Computed values

[r2SCAN] Hf (P63/mmc), Au migration by the vacancy mechanism, on Hf's site, paired with a vacancy of Hf (remark: this method missed its lab check on differences between solutes): activation energy of diffusion with equilibrium vacancies = 3.20 eV, extrinsic diffusion activation energy (fixed vacancy concentration) = 0.68 eV
[r²SCAN+rVV10] (101)-oriented alpha-cristobalite SiO2 with 4.9 Q3 Si-OH surface sites per nm², band of the bend of OH bonded to Si (mixed with the Si-O stretch of OH bonded to Si; motion of the slab's own bonds; 4 modes per cell) at the reacting site before the step La-O-H* + HfCl4 → La-O-HfCl3* + HCl (earlier: LaCp3 binds at O-H and loses Cp as CpH, then H2O replaces the grafted group's Cp with OH, releasing CpH (twice)), cell area 1.6 nm² (remark: not checked against measurements; other bonds also changed, which the equation doesn't show): infrared band strength per cell for out-of-plane polarisation = 58 km/mol